We ran DFT (PBEsol) on a film, in (10-10) orientation, of Zr6CuAs2 (thickness ≈ 13 Å, indices referred to the ordered cell, Ti substituted for the outermost Zr) and found that its work function Φ is 3.70 eV. When the (110) facet of PdNiZnIn (F-43m) (4.3 Å thick film) is calculated with hybrid DFT (HSE06), the work function Φ is 4.35 eV. We ran DFT (PBEsol) on the (100) facet of ZrPd2Al5 (I4/mmm) (4.1 Å thick film) and found that its work function Φ is 4.38 eV. We ran hybrid DFT (HSE06) on the (110) facet of CaSc2In3 (P4/mmm) (10.1 Å thick film) and found that its work function Φ is 3.63 eV. When the (11-20) surface of CoCuSn4 (R-3m) (4.4 Å film) is calculated with r²SCAN+rVV10, the work function Φ is 4.41 eV. When a film, in (001) orientation, of HfCrP (thickness of about 8 Å, with substitution of the outermost Hf by Zr) is calculated with HISS, the work function Φ is 3.64 eV. We ran hybrid DFT (HSE06) on the (001) facet of Rh2Pd13 (P-1) (7.6 Å thick film) and found that its work function Φ is 4.60 eV. When the (010) surface of ScAsTe (Pnma) (9.7 Å film) is calculated with WC, the work function Φ is 4.54 eV. We ran DFT-LDA on the (110) facet of Ta2MoFe (Fm-3m) (4.4 Å thick film) and found that its work function Φ is 4.63 eV. We ran DFT (r2SCAN) on the (11-20) facet of TaRuGe (P-6m2) (6.4 Å thick film) and found that its work function Φ is 4.56 eV. When a 2D form of Hf2SiAsTe2 (P-4m2) (layer count 2) is calculated with DFT (r2SCAN), the work function Φ is 4.50 eV. When the (100) surface of SrVCoP2 (I-4m2) (3.8 Å film) is calculated with DFT (r2SCAN) (remark: doubtful), the work function Φ is 4.06 eV. When the (11-20) facet of V4ZnC2S (P-6m2) (4.5 Å thick film) is calculated with DFT (PBEsol), the work function Φ is 4.27 eV. When the (10-10) facet of Sc4Ag2InAl (R-3m) (7.0 Å thick film) is calculated with r²SCAN+D3(BJ)-ATM, the work function Φ is 3.62 eV. We ran DFT (PBEsol) on the (100) facet of LaScRhSi2 (I-4m2) (8.3 Å thick film) and found that its work function Φ is 3.46 eV. We ran hybrid DFT (HSE06) on the (10-10) surface of Y3PtAu2In3 (P-62m) (6.6 Å film) and found that its work function Φ is 3.33 eV.